First-principles data

At the LDA (VWN) level, Rh2Zn (I4/mmm) shows an electronic DOS in a window of about ±0.4 eV centered on the Fermi energy of 1.157 states/eV per atom. At the HISS level, a Sr-on-Ba substitution in Au4 Ba1 Bi1 (F4̄3m) (dopant: Sr, 12.5%) shows an electronic DOS in a window of about ±0.4 eV centered on the Fermi energy of 0.229 states/eV per atom. According to r²SCAN+D3(BJ), a neutral Zr vacancy defect (site 3 of 3) in P2 S4 Zr5 (R3̄m) (periodic cell with 33 atoms) has an electronic DOS in a window of about ±0.4 eV centered on the Fermi energy of 0.439 states/eV per atom. At the DFT (LDA) level, Al8 Co1 Cu1 Ru6 (P4/mmm) (remark: doubtful) shows an electronic DOS in a window of about ±0.4 eV centered on the Fermi energy of 0.608 states/eV per atom. According to r²SCAN+D3(BJ)-ATM+SOC, Ag2 Au1 Ca4 (R3̄m) has an electronic DOS in a window of about ±0.4 eV centered on the Fermi energy of 0.638 states/eV per atom. According to DFT-PBEsol, a neutral Ga vacancy defect in Cu1 Ga2 Mg6 (P6̄2m) (periodic cell with 27 atoms) has an electronic DOS in a window of about ±0.4 eV centered on the Fermi energy of 0.364 states/eV per atom. According to DFT-HSE06, a neutral Ir-on-La antisite in LaIrSbO (P4/nmm) (32-atom cell) has an electronic DOS in a window of about ±0.4 eV centered on the Fermi energy of 0.198 states/eV per atom. According to DFT-PBEsol, a Si-on-Cu substitution in auricupride (AuCu₃) (1/24 substitution) has an electronic DOS in a window of about ±0.4 eV centered on the Fermi energy of 0.297 states/eV per atom. According to DFT-r2SCAN, a Ge-on-In substitution in NaCl-type indium monotelluride (1/16 substitution) has an electronic DOS in a window of about ±0.4 eV centered on the Fermi energy of 0.416 states/eV per atom. At the r²SCAN+rVV10 level, Cl substituting for Te (3-fold site) in Fe3Te4 (R-3) (1 in 16) shows an electronic DOS in a window of about ±0.4 eV centered on the Fermi energy of 0.564 states/eV per atom, a spin polarisation near the Fermi level of 7.64 %, a total spin moment per cell of 29.5 μ_B and a largest on-site spin moment of 2.862 μ_B. At the WC level, a Ge-on-Nb substitution in cubic perovskite BaNbO₃ (dopant: Ge, 25%) shows an electronic DOS in a window of about ±0.4 eV centered on the Fermi energy of 0.299 states/eV per atom. At the DFT-PBEsol level, Co substituting for Ni in TiNiSb (F-43m) (1 in 8) shows an electronic DOS in a window of about ±0.4 eV centered on the Fermi energy of 1.212 states/eV per atom. According to DFT-r2SCAN, a Mo-on-Fe substitution (next to 4 Fe and 8 Ni) in Fe3 Ni5 (Cmmm) (1/12 substitution) (remark: doubtful) has an electronic DOS in a window of about ±0.4 eV centered on the Fermi energy of 0.679 states/eV per atom, a spin polarisation near the Fermi level of -50.03 %, a total spin moment per cell of 44.92 μ_B and a largest on-site spin moment of 3.107 μ_B. At the optB88-vdW level, NbVW2 (F-43m) shows an electronic DOS in a window of about ±0.4 eV centered on the Fermi energy of 0.855 states/eV per atom. At the OFR2 level, a neutral Sc vacancy defect in Al2 Cu4 Sc1 Ti1 (P4/mmm) (periodic cell with 32 atoms) shows an electronic DOS in a window of about ±0.4 eV centered on the Fermi energy of 0.421 states/eV per atom. At the HISS level, Al16 Co1 Rh15 (Fm3̄m) shows an electronic DOS in a window of about ±0.4 eV centered on the Fermi energy of 0.180 states/eV per atom. According to BEEF-vdW, a Sb-on-Sn substitution in P1 Sn3 Zr5 (P6₃/mcm) (1/12 substitution) has an electronic DOS in a window of about ±0.4 eV centered on the Fermi energy of 0.512 states/eV per atom. At the DFT (LDA) level, 1T'-TaTe2 (C2/m) shows an electronic DOS in a window of about ±0.4 eV centered on the Fermi energy of 0.400 states/eV per atom. According to OFR2, an In-on-Ta substitution in D022 tantalum trialuminide (1/9 substitution) has an electronic DOS in a window of about ±0.4 eV centered on the Fermi energy of 0.263 states/eV per atom. At the DFT (LDA) level, Co1 Sn4 (I4₁/acd) shows an electronic DOS in a window of about ±0.4 eV centered on the Fermi energy of 0.499 states/eV per atom. At the DFT (LDA) level, an I-on-Se substitution (site 1 of 3) in As3 La8 Se5 (R3̄m) (1/10 substitution) shows an electronic DOS in a window of about ±0.4 eV centered on the Fermi energy of 0.443 states/eV per atom. According to DFT-PBEsol, Ni2 Sc1 Zn1 (P4/mmm) has an electronic DOS in a window of about ±0.4 eV centered on the Fermi energy of 0.441 states/eV per atom. At the DFT-r2SCAN level, a vanadium-on-Mn substitution in Mn1 Pd5 S1 (P4/mmm) (1/4 substitution) shows an electronic DOS in a window of about ±0.4 eV centered on the Fermi energy of 0.448 states/eV per atom, a spin polarisation near the Fermi level of 18.09 %, a total spin moment per cell of 16.79 μ_B and a largest on-site spin moment of 4.420 μ_B. According to DFT-HSE06, a Sr-on-Ba substitution in Ba1 Co1 Si2 (Pmmn) (1/8 substitution) has an electronic DOS in a window of about ±0.4 eV centered on the Fermi energy of 0.414 states/eV per atom. At the DFT-HSE06 level, Au4 Ge3 Sn1 Sr2 (P4̄m2) shows an electronic DOS in a window of about ±0.4 eV centered on the Fermi energy of 0.331 states/eV per atom. According to HSE03, As1 Sb2 Sn3 (I4/mmm) has an electronic DOS in a window of about ±0.4 eV centered on the Fermi energy of 0.404 states/eV per atom. According to BEEF-vdW, a N-on-S substitution (4-fold site) in Ba1 Co2 S3 (Cmcm) (1/12 substitution) has an electronic DOS in a window of about ±0.4 eV centered on the Fermi energy of 0.806 states/eV per atom, a spin polarisation near the Fermi level of -6.67 %, a total spin moment per cell of 12.16 μ_B and a largest on-site spin moment of 1.471 μ_B. At the optB88-vdW level, a neutral Al vacancy defect in Al1 Zn1 (P4/nmm) (periodic cell with 32 atoms) (remark: doubtful) shows an electronic DOS in a window of about ±0.4 eV centered on the Fermi energy of 0.351 states/eV per atom. According to WC, a neutral Al-on-Cu antisite (site 1 of 2) in MgCu6Al (P-6m2) (24-atom cell) (remark: doubtful) has an electronic DOS in a window of about ±0.4 eV centered on the Fermi energy of 0.319 states/eV per atom. At the vdW-DF3-opt1 level, a Zr-on-Ti substitution (11-fold site) in Si3 Ti2 (Fmmm) (1/12 substitution) shows an electronic DOS in a window of about ±0.4 eV centered on the Fermi energy of 0.354 states/eV per atom. At the BEEF-vdW level, Zr substituting for Ta in TaMoAs4 (Cm) (1 in 6) shows an electronic DOS in a window of about ±0.4 eV centered on the Fermi energy of 0.428 states/eV per atom. According to DFT (LDA), Al12 Hf1 Zr11 (Imm2) has an electronic DOS in a window of about ±0.4 eV centered on the Fermi energy of 0.831 states/eV per atom.